When the surface reaction Al(N(CH3)2)(C2H5)(ads) → Al(N(CH3)2)(ads) + C2H5(ads) on the Al termination of Al3Ta(110) is calculated with optB88-vdW//rev-vdW-DF2 (remark: the same calculation in rev-vdW-DF2 missed its lab check; the saddle has no imaginary mode on a rigid slab), the reaction barrier measured from the adsorbed reactant is 1.04 eV.

We ran r2SCAN+rVV10//rev-vdW-DF2 on the reaction SiF2CH3* → CH3* + SiF2* on Si-terminated tetragonal WSi2(112) (remark: the same calculation in rev-vdW-DF2 missed its lab check; only an estimate, as no saddle converged) and found that its reaction barrier measured from the adsorbed reactant is 0.88 eV.

When the reaction CHCHCHCHCH* → CHCHCHCHC* + H* on Ru(10-11) is calculated with rev-vdW-DF2 (remark: this method missed its lab check), the reaction barrier measured from the adsorbed reactant is 0.24 eV.

When AlClI(ads) → AlI(ads) + Cl(ads) on Al-terminated θ-phase CuAl2(001) is calculated with r2SCAN+rVV10//rev-vdW-DF2 (remark: the same calculation in rev-vdW-DF2 missed its lab check), the reaction barrier measured from the adsorbed reactant is 0.49 eV.

When the reaction Ir(CH2CHCH2)(CO)3* → Ir(CH2CHCH2)(CO)2* + CO* on Si-terminated IrSi(011) (axes b < a < c) is calculated with r2SCAN+rVV10//rev-vdW-DF2 (remark: the same calculation in rev-vdW-DF2 missed its lab check), the reaction barrier measured from the adsorbed reactant is 0.29 eV and the TS energy vs. gas-phase reactant is -3.24 eV.

When CH3NH* dissociation to CH3N* + H* at the (110) surface of tungsten is calculated with r2SCAN+rVV10//rev-vdW-DF2 (remark: the same calculation in rev-vdW-DF2 missed its lab check), the reaction barrier measured from the adsorbed reactant is 0.36 eV.

When CH3CNHCH2* dissociation to CH3CNHCH* + H* at the (111) surface of rhodium is calculated with optB88-vdW//rev-vdW-DF2 (remark: the same calculation in rev-vdW-DF2 missed its lab check), the reaction barrier measured from the adsorbed reactant is 0.48 eV.

When the reaction Al(CH3)2(Cp)* → Al(CH3)2* + (Cp)* on Al-terminated γ-TiAl(110) is calculated with rev-vdW-DF2 (remark: this method missed its lab check; only an estimate, as no saddle converged; further bonds break past the saddle), the reaction barrier measured from the adsorbed reactant is 0.35 eV and the TS energy vs. gas-phase reactant is -0.78 eV.

We ran rev-vdW-DF2 on the cleavage of one H atom from adsorbed CH3CH2C to form CH3CHC* and H* on the Sc/Si termination of ScSi(010) (axes chosen so that c < a < b) (remark: this method missed its lab check; the program warned about an electronic state) and found that its reaction barrier measured from the adsorbed reactant is 0.69 eV.

When the reaction MoH2(EtCp)* → MoH2* + (EtCp)* on Mo(110) is calculated with RPBE//rev-vdW-DF2 (remark: a much lower path may exist; DFT didn't follow the whole path), the reaction barrier measured from the adsorbed reactant is 2.20 eV.

We ran rev-vdW-DF2 on SiClI3(ads) → SiClI2(ads) + I(ads) on Si-terminated CoSi2(111) (remark: this method missed its lab check) and found that its reaction barrier measured from the adsorbed reactant is 0.29 eV and its TS energy vs. gas-phase reactant is -0.41 eV.

We ran rev-vdW-DF2 on the reaction Ir(EtCp)(chd)* → Ir(EtCp)* + chd* on Ir(111) (chd: 1,3-cyclohexadiene) (remark: this method missed its lab check; the path may rise further; only an estimate, as no saddle converged) and found that its reaction barrier measured from the adsorbed reactant is 0.64 eV and its TS energy vs. gas-phase reactant is -0.65 eV.

When the reaction AlH(Cp)* → AlH* + (Cp)* on Al/Ni-terminated NiAl(110) is calculated with rev-vdW-DF2 (remark: this method missed its lab check; the barrier may be too low, as DFT didn't follow the whole path), the reaction barrier measured from the adsorbed reactant is 1.30 eV.

We ran r2SCAN+rVV10//rev-vdW-DF2 on H2* dissociation into 2 H* on the Si-terminated (112) surface of tetragonal MoSi2 (remark: the same calculation in rev-vdW-DF2 missed its lab check) and found that its reaction barrier measured from the adsorbed reactant is 0.66 eV and its TS energy vs. gas-phase reactant is 0.61 eV.

When the dissociation of CNH* into NH* and C* on Si-terminated C49 TiSi2(021) (lattice parameters a < c < b) is calculated with RPBE//rev-vdW-DF2, the reaction barrier measured from the adsorbed reactant is 0.76 eV.

We ran r2SCAN+rVV10//rev-vdW-DF2 on BC* dissociation into B* and C* on the Si-terminated TaSi2(10-12) surface (remark: the same calculation in rev-vdW-DF2 missed its lab check) and found that its reaction barrier measured from the adsorbed reactant is 1.66 eV.

We ran rev-vdW-DF2 on scission of surface-bound Ti(HCl)NCl3 into surface-bound TiNCl3 and HCl on the N/Ti termination of TiN(100) (remark: this method missed its lab check; freeing the products takes more than this barrier; only an estimate, as no saddle converged; a reactant or product has no intact minimum) and found that its reaction barrier measured from the adsorbed reactant is 0.20 eV.

We ran optB88-vdW//rev-vdW-DF2 on the elementary step Ta(CH3O)(NH3)* → Ta(CH3OH)(NH2)* on the N termination of ε-TaN(10-11) (remark: the same calculation in rev-vdW-DF2 missed its lab check) and found that its reaction barrier measured from the adsorbed reactant is 1.21 eV.

We ran optB88-vdW//rev-vdW-DF2 on the reaction CH2NCH2* → CH2N* + CH2* on Si-terminated NiSi2(111) (remark: the same calculation in rev-vdW-DF2 missed its lab check) and found that its reaction barrier measured from the adsorbed reactant is 1.35 eV.

When loss of hydrogen to the surface, cyclo[CH(SiH)CHCHCHCH]* → cyclo[CH(Si)CHCHCHCH]* + H*, on Ni-terminated δ-Ni2Si(100) (axes b < a < c) is calculated with optB88-vdW//rev-vdW-DF2 (remark: the same calculation in rev-vdW-DF2 missed its lab check), the reaction barrier measured from the adsorbed reactant is 0.06 eV.

When the reaction MoO(H2O)(NH2)* → MoO(NH2)* + H2O* on Mo/N-terminated β-Mo2N(001) is calculated with r2SCAN+rVV10//rev-vdW-DF2 (remark: the same calculation in rev-vdW-DF2 missed its lab check; the saddle is mainly another motion than the bond's breaking), the reaction barrier measured from the adsorbed reactant is 0.40 eV.

We ran rev-vdW-DF2 on the decomposition of chemisorbed or physisorbed Rh(C2H5)Cl2 to surface-bound Rh(C2H4)Cl2 and H on Al/Rh-terminated RhAl(110) (remark: this method missed its lab check) and found that its reaction barrier measured from the adsorbed reactant is 0.93 eV.

When scission of CHNH* into CNH* and H* on the (011) face of PtSi terminated by Si (axes b < a < c) is calculated with optB88-vdW//rev-vdW-DF2 (remark: the same calculation in rev-vdW-DF2 missed its lab check), the reaction barrier measured from the adsorbed reactant is 1.44 eV.

We ran rev-vdW-DF2 on the decomposition of adsorbed Ru(CH3C(CH2)C(CH2)CH2)(CO)3 into adsorbed Ru(CO)3 and adsorbed CH3C(CH2)C(CH2)CH2 on the Al-terminated (100) surface of RuAl (remark: this method missed its lab check) and found that its reaction barrier measured from the adsorbed reactant is 0.01 eV.